Pa3P4 (I-43d) / DFT (PBEsol) / N(E) within ~0.4 eV of E_F: 1.294 states/eV per atom
Sr2CaAg2 (#127), neutral Ag-on-Ca antisite, 30-atom cell / r2SCAN+D4 / N(E) within ~0.4 eV of E_F: 0.627 states/eV per atom